## adsorbed HCOOH → adsorbed HCOO + adsorbed H on Ru(0001) bearing 3.1 Me-amd ligands per nm², 1.59 nm² cell, Me-amd: N,N'-dimethylacetamidinate
r²SCAN+rVV10//rev-vdW-DF2 results
remark: the same calculation in rev-vdW-DF2 missed its lab check on clean surfaces' barriers; the top lies below the separated reactants or products
reaction barrier measured from the adsorbed reactant: -0.10 eV
reverse activation energy relative to the separately adsorbed products: 1.35 eV